First-principles data

gaseous WCl5(OiPr), name: pentachloro(isopropoxo)tungsten | ωB97M-V without VV10//ωB97X-D3(BJ) | total dipole moment 5.04 D
an isolated pair of neutral Cs and Os atoms, lowest electronic state found, positive if the Os end is positive | scalar-relativistic r2SCAN | electric dipole moment at an internuclear distance of 2.6 Å -6.96 D
gaseous Ni(guan)2, guan: N,N'-diisopropyl-2-dimethylamidoguanidinato | PBE0-D3(BJ) (remark: a ground state's spin is unsure) | permanent dipole moment 0.00 D | E(HOMO) -5.24 eV | calculated HOMO-LUMO energy gap 5.00 eV | ZPVE 1526.4 kJ/mol | S° at T = 298 K 802 J/(mol K) | harmonic wavenumber of the strongest infrared band 1565 cm^-1
gaseous Ga(NH3)Cl3, from the crystal with space group Pbca, 8 formula units per primitive cell, hypothetical packing copied from the Al analogue | rev-vdW-DF2 (remark: a free molecule has an imaginary mode) | total dipole moment 6.07 D | average Ga–Cl bond length 2.160 Å | average Ga–N bond length 2.079 Å
gaseous Ru(HCOO)Cp(CO)2 | ωB97X-D3(BJ) | permanent dipole moment 6.09 D
gaseous CH2Br, name: bromomethyl radical | ωB97M-V without VV10//ωB97X-D3(BJ) | total dipole moment 0.90 D
gaseous SiH3(nBu), name: butylsilane | ωB97M-V without VV10//ωB97X-D3(BJ) | total dipole moment 0.95 D
pair of neutral Na and Ag atoms in vacuum, μ < 0 if Ag is δ−, lowest-energy electronic solution found | scalar-relativistic r2SCAN | electric dipole moment at an internuclear distance of 0.2 Å -2.25 D | electric dipole moment at an internuclear distance of 0.25 Å -2.91 D | electric dipole moment at an internuclear distance of 0.3 Å -3.39 D | electric dipole moment at an internuclear distance of 0.35 Å -3.98 D | electric dipole moment at an internuclear distance of 0.4 Å -1.89 D | electric dipole moment at an internuclear distance of 0.45 Å 0.96 D
gaseous WOCl2, name: dichlorooxotungsten | ωB97M-V without VV10//ωB97X-D3(BJ) (remark: a ground state's spin is unsure) | total dipole moment 0.72 D
gaseous Pb(OH)3, name: trihydroxolead | ωB97M-V without VV10//ωB97X-D3(BJ) | total dipole moment 1.85 D
gaseous SiH2(OMe2) | PBE0-D3(BJ) | permanent dipole moment 4.78 D | E(HOMO) -5.44 eV | calculated HOMO-LUMO energy gap 4.93 eV | ZPVE 255.1 kJ/mol | S° at T = 298 K 335 J/(mol K) | harmonic wavenumber of the strongest infrared band 1970 cm^-1
pair of neutral Sc and Ru atoms in vacuum, μ < 0 if Ru is δ−, lowest-energy electronic solution found | scalar-relativistic r2SCAN | electric dipole moment at an internuclear distance of 1.2 Å -3.70 D | electric dipole moment at an internuclear distance of 1.3 Å -3.98 D | electric dipole moment at an internuclear distance of 1.4 Å -3.71 D | electric dipole moment at an internuclear distance of 1.5 Å -3.20 D | electric dipole moment at an internuclear distance of 1.6 Å -2.71 D | electric dipole moment at an internuclear distance of 1.8 Å -2.11 D
pair of neutral Mg and As atoms in vacuum, μ < 0 if As is δ−, lowest-energy electronic solution found | scalar-relativistic r2SCAN | electric dipole moment at an internuclear distance of 1.8 Å -4.10 D | electric dipole moment at an internuclear distance of 2 Å -4.65 D | electric dipole moment at an internuclear distance of 2.2 Å -4.94 D | electric dipole moment at an internuclear distance of 2.4 Å -1.30 D
gaseous Sn(acac), name: (acetylacetonato)tin | ωB97M-V without VV10//ωB97X-D3(BJ) | total dipole moment 2.99 D
gaseous EtOH, name: ethanol | ωB97M-V without VV10//ωB97X-D3(BJ) | total dipole moment 1.59 D | mean electronic polarisability at zero frequency 4.98 Å3
gaseous B2Cl4, name: diboron tetrachloride | ωB97M-V without VV10//ωB97X-D3(BJ) | total dipole moment 0.00 D | mean electronic polarisability at zero frequency 12.3 Å3
gaseous LaCp3(C2H4) | PBE0-D3(BJ) | permanent dipole moment 2.33 D | E(HOMO) -5.80 eV | calculated HOMO-LUMO energy gap 4.58 eV | ZPVE 797.2 kJ/mol | S° at T = 298 K 589 J/(mol K) | harmonic wavenumber of the strongest infrared band 781 cm^-1
pair of neutral Al and Te atoms in vacuum, μ < 0 if Te is δ−, lowest-energy electronic solution found | scalar-relativistic r2SCAN | electric dipole moment at an internuclear distance of 1.8 Å -1.44 D | electric dipole moment at an internuclear distance of 2 Å -2.01 D | electric dipole moment at an internuclear distance of 2.2 Å -2.53 D
an isolated pair of neutral Zr and Te atoms, lowest electronic state found, positive if the Te end is positive | scalar-relativistic r2SCAN | electric dipole moment at an internuclear distance of 0.35 Å -3.56 D | electric dipole moment at an internuclear distance of 0.4 Å 0.77 D | electric dipole moment at an internuclear distance of 0.45 Å -0.89 D | electric dipole moment at an internuclear distance of 0.5 Å -3.46 D | electric dipole moment at an internuclear distance of 0.6 Å -4.22 D | electric dipole moment at an internuclear distance of 0.7 Å -3.67 D
gaseous ScOBr, name: bromooxoscandium | ωB97M-V without VV10//ωB97X-D3(BJ) | total dipole moment 5.63 D
gaseous NbO(OH), name: hydroxooxoniobium | ωB97M-V without VV10//ωB97X-D3(BJ) | total dipole moment 2.73 D
gaseous Co(SiH3)(CO)3, name: tricarbonyl(silyl)cobalt | ωB97M-V without VV10//ωB97X-D3(BJ) | total dipole moment 1.41 D
an isolated pair of neutral O and Ir atoms, lowest electronic state found, positive if the Ir end is positive | scalar-relativistic r2SCAN | electric dipole moment at an internuclear distance of 0.2 Å 0.06 D | electric dipole moment at an internuclear distance of 0.25 Å -0.37 D | electric dipole moment at an internuclear distance of 0.3 Å 0.06 D | electric dipole moment at an internuclear distance of 0.35 Å 0.68 D | electric dipole moment at an internuclear distance of 0.4 Å 0.33 D | electric dipole moment at an internuclear distance of 0.45 Å -0.38 D
gaseous InF(NH2)2, name: diamidofluoroindium | ωB97M-V without VV10//ωB97X-D3(BJ) | total dipole moment 3.18 D